DFT results

* adsorbate-free Mo(110), surface Mo atom (bonded to 10 Mo, and to 2 C and Co of the adsorbate; 0.1 Å below the adsorbate-free surface's top heavy atom) beside intact adsorbed CoCp(CO)2, adsorption density 0.89 nm⁻²: r2SCAN on r2SCAN+rVV10 geometries ground-state Bader charge of Mo 0.37 e, Bader charge of Mo with the core hole (hole charge included) -0.11 e